Computed values

Within MACE-MPA-0 (machine-learned potential), cubic InNb₆Pb (#200) (remark: without LO-TO splitting) is found to have a highest phonon wavenumber at q = 0 (without LO–TO splitting) of 119 cm^-1. Within WC, trigonal MoRu₅ (#164) is found to have an electronic density of states near the Fermi level (within about 0.4 eV) of 0.902 states/eV per atom. Within GGA-PBE, TiMoN2 (P-3m1) (remark: doubtful: it includes the strain energy of another functional's geometry) is found to have a ΔH_f of -1.01 eV per atom. Within GGA-PBEsol, cubic Co₄GdMg (#216) (remark: not the ground state; doubtful: the average over energy may be far from the value at the Fermi level itself, and can even change the other way) is found to have an electronic density of states near the Fermi level (within about 0.2 eV) of 1.377 states/eV per atom.